Compound & Symmetry & Functional & Energy above hull [meV/atom] & Cohesive energy [eV/atom] & Density [g/cm³] & Formation energy with spin-orbit coupling [eV/atom] \\
\hline
AgBi3O4Cl2 & Amm2 & r2SCAN meta-GGA & 7 & 3.58 & 7.84 & -1.076 \\